Formula  Symmetry  System  Theory  Remark  Result
m-HfO2  -  Sn at the Hf position adjacent to Sn at the Hf position, in its lowest form at each charge  HSE  not checked against measurements  charge-state -2 relaxation volume, Fermi level pinned to the valence band edge 16.7 Å3; defect relaxation volume in charge state -2 at E_F = E_CBM 16.6 Å3; gradient of formation energy against tensile biaxial strain, (001) plane, charge -2, p-type limit (E_F at VBM) -258 meV/%; linear coefficient of E_f(ε) for uniaxial stress in the [100] direction, ε > 0 in tension, charge state -2, ε_F at the VBM -181 meV/%
ordered Hf0.5Zr0.5O2  Pc  Sc at the Hf position adjacent to a H interstitial, an ordered alloy, in its lowest form at each charge  HSE  not checked against measurements  formation enthalpy change ΔH_f of the defect (q = -2, E_F = E_VBM) at -1.5% hydrostatic volumetric strain 86 meV; formation enthalpy change ΔH_f of the defect (q = -2, E_F = E_VBM) at +1.5% hydrostatic volumetric strain -77 meV; formation enthalpy change of the defect in charge state -2 with -2% equibiaxial strain in the (001) plane, Fermi energy at the valence-band edge -13 meV; formation enthalpy change of the defect in charge state -2 with +2% equibiaxial strain in the (001) plane, Fermi energy at the valence-band edge -44 meV; formation energy change ΔE_form at the VBM for defect charge -2 (uniaxial stress ∥ [100], -1% strain) -65 meV; formation energy change ΔE_form at the VBM for defect charge -2 (uniaxial stress ∥ [100], +1% strain) 56 meV
the reaction MoCl5* + SiCl3* → MoCl4* + SiCl4* on Si-terminated Mo5Si3(110)  -  -  rev-vdW-DF2  this method puts whole depositions too far uphill; a bond is so stretched that an adsorbate may be little more than its pieces  reaction energy at infinite separation of the adsorbed species 0.49 eV
gaseous SiCl(OH)3  -  name: chlorotrihydroxysilane  binary-encounter-Bethe (BEB) theory on G0W0 levels//ωB97X-D3(BJ)  this method missed its lab check  maximum total electron-impact ionization cross section 11.5 Å²
hexagonal SiC  P63mc  C replacing Si at the C-core 30-degree Shockley partial dislocation in the basal plane, 4H polytype, Burgers vector 1/3⟨1-100⟩, line along ⟨11-20⟩, glide plane (0001), core structure: glide set, with its core atoms paired along the line, one defect per 12.3 Å of line  r²SCAN  this method missed its lab check in Si  dislocation binding energy of the defect with charge 0, positive if attractive 0.66 eV
HF2⁻-mediated aqueous cleavage, with NH4⁺, of the Si-Si bond of Si(OH)-Si at a cage corner, in a ten-atom silicon cluster model capped with H mimicking a (111) face  -  3 further explicit waters, etchant at 1 mol/L, its parts already together, associative path  ωB97M-V/SMD//B3LYP-D4  this method missed its lab check  largest free energy barrier at 25 °C measured from the reactants or any preceding minimum 75.5 kJ/mol; per-bond log10 TST rate (rate in s⁻¹) for 1 M preassociated etchant at T = 25 °C -0.4
BPSG oxide with atomic ratios B/Si = 3/14 and P/Si = 2/14 (simulation cell Si28B6P4O75)  -  reaction P=O + HCl → P(Cl)-OH of one molecule with one P=O bond, at one 1.45 Å bond picked for a low transition state and for a low product, with the attacked P bonded to 4 O, and the double bond's O to 1 P  PBE0-D3(BJ) on r2SCAN+rVV10 geometries  the glass is a bond-switching model  calculated Γ-point band gap of the cell before the molecule is introduced 7.78 eV; calculated E_g(Γ) of the cell in the reactant complex 7.44 eV; calculated E_g(Γ) at the transition state 6.65 eV; calculated supercell band gap at Γ in the product state 7.11 eV
surface reaction cyclo[CH2CH2CH2CH2CH2CH2CHCH](ads) → cyclo[CH2CH2CH2CHCH2CH2CHCH](ads) + H(ads) on Rh(100)  -  -  harmonic transition-state theory on optB88-vdW//rev-vdW-DF2  the same calculation in rev-vdW-DF2 missed its lab check on barriers  log₁₀ of the forward rate constant k_f (s⁻¹) at 200 °C 6.2; log₁₀ of the forward rate constant k_f (s⁻¹) at 300 °C 7.2; log₁₀ of the forward rate constant k_f (s⁻¹) at 400 °C 8.0; base-10 logarithm of the per-site reverse rate constant in s⁻¹ at 300 °C and unit coverages 7.4; log10 of the reactive sticking coefficient at 300 °C 0.0
TiN(111), with a full layer of O in the places of the next N, and H on one O in three  -  reaction O-H* + TiCl4 → O-TiCl3* + HCl (first ligand exchange), 0.93 nm² cell  r2SCAN+rVV10  a structure isn't fully relaxed  TS distance between the H and Cl atoms that become bonded 1.33 Å; TS distance between the Ti and O atoms that become bonded 1.86 Å; TS bond length of the O–H bond that is cleaved 1.66 Å; TS bond length of the Ti–Cl bond that is cleaved 3.19 Å; lower bound on the imaginary mode frequency at the first-order saddle point 75 cm^-1
a shorted capacitor of polar (Pca21) ZrO2 (001) between Mo(110) electrodes  -  8 cation planes thick, bcc Mo strained to fit the film, abrupt single-domain model, polarization counted from cubic fluorite, with 1/2 F added for each outermost cation at its top interface  r2SCAN+rVV10  not checked against measurements  difference in average electron barrier height of the two interfaces (polarization up minus down) 0.04 eV; energy asymmetry between the polar states, E(P_up) − E(P_down) -0.11 J/m^2; top-electrode bias that makes the up and down polarization states degenerate, to first order 0.11 V
amorphous In-Ga-Zn-O (In:Ga:Zn = 2:1:1)  -  In atom (with a share of the trapped electrons; neighbours O at 2.11, 2.18, 2.24, 2.33 and 2.38 Å; nearest metal Ga at 2.65 Å; 1.95 Å from the defect) at an O vacancy with one H 2.9 Å away (charge -1; as H on metal; the missing O was bonded to 2 In, 1 Ga and 1 Zn; the metals nearest to the vacant site are Ga at 1.6 Å, In at 1.9 Å, Zn at 2.3 Å, In at 2.3 Å and Zn at 3.0 Å)  HSE06 ΔSCF on r2SCAN geometries  not checked against measurements; a learned potential made the glass; it may ionize in a larger cell; metals trap two of the electrons, and in HSE06 such forms are almost never as stable as charge +1; without the cell's charged background, about 0.2 eV higher per unit of positive charge  In 3d XPS binding energy shift vs. the mean over In atoms in the defect-free film -0.76 eV
glassy SiO_x at x = 1.75 (Si40O70 structural model)  -  reaction Si-Si + HCl → Si-Cl + H-Si of one molecule with one Si-Si bond, at one 2.38 Å bond picked as typical, with the attacked Si bonded to 3 O and 1 Si, and the leaving Si to 3 O and 1 Si at angles of 107°, 108° and 118° to the bond  r2SCAN+rVV10  this method missed its lab check on reaction energies; the glass is a bond-switching model  product-state energy with the free molecule plus empty glass as the zero of energy (negative = more stable) 0.12 eV